According to LDA, a sheet of ε-indium monoselenide (space group P-6m2) (1 layer) has a VBM depth below vacuum of 6.22 eV.
According to revPBE, a sheet of hafnium titanium sulfide (Hf2TiS6) has a VBM depth below vacuum of 6.04 eV.
At the HSEsol level, a sheet of Sb2Se2Te (space group R-3m) (3 layers) shows a VBM depth below vacuum of 5.34 eV.
According to LDA, a (10-10)-oriented surface of scandium indium aluminum nitride (Sc2InAl3N6) (space group P31m) (4.9 Å film) has a VBM depth below vacuum of 4.57 eV.